Computed values

Q: What does r²SCAN+rVV10 give for a (1 0 0)-oriented Sb2TeSe2 surface [C2/m, monoclinic]?
A: The ionization potential is 5.11 eV.

Task: estimate the r²SCAN+U result for xanthiosite (Ni3(AsO4)2) [P21/c].
Answer: largest local moment 1.71 μB, μ0M 0.00 T and energy of the lowest non-ferromagnetic order relative to the ferromagnetic state -8 meV per magnetic atom

Task: estimate the r²SCAN+DMFT at 600 K, paramagnetic result for Na3Ni2SbO6 [C2/m, monoclinic].
Answer: largest DMFT instantaneous on-site magnetic moment (z component) 1.92 μB, largest long-lived local moment along one axis in paramagnetic DMFT 1.89 μB and Eg (DMFT, paramagnetic) 4.0 eV

Q: What does r2SCAN give for CsBaPS4 [Pnma, orthorhombic]?
A: The G is 10 GPa and the modulus of elasticity is 27 GPa.